formula	space group	system	functional	remark	result
ScInN2	P3m1	(11-20) surface, 7.1 Å film	DFT (r2SCAN)	-	surface energy 1.60 J/m²
Na2TiTeO6	R-3	(11-20) surface, 10.8 Å film	DFT (LDA)	-	ionization potential 6.92 eV
SnGe11	P-4m2	Al dopant on a Ge site (site 1 of 6), 1 out of 44	optB88-vdW	doubtful: it includes the strain energy of another functional's geometry	substitution energy -0.20 eV
Tl3Sr (1 1 1) surface	Pm-3m	d_slab = 16.9 Å	DFT (LDA)	doubtful: it includes the strain energy of another functional's geometry	surface energy 0.52 J/m²
YAg6Al4	P-6m2	In substituting for Ag (11-fold site), 1 in 18	DFT (r2SCAN)	doubtful	density of states within about 0.4 eV of the Fermi level 0.265 states/eV per atom
SnZn3CdO6	R3m	neutral O vacancy (next to 4 Zn), vs. pure elements, 33 atoms/cell	DFT (PBEsol)	-	formation energy 2.43 eV
AsS2	P21	Te substituting for S (site 6 of 8), 2.08% Te	LC-ωPBE	-	calculated widest gap near the Fermi level 6.549 eV; calculated gap between filled and empty levels 6.549 eV
scheelite-type BaWO4	I41/a	Ru substituting for W, 1 in 8	HISS	-	calculated widest gap near the Fermi level 3.457 eV; calculated gap between filled and empty levels 3.457 eV; net spin moment of the cell 2 μB; largest spin moment on one atom 1.003 μB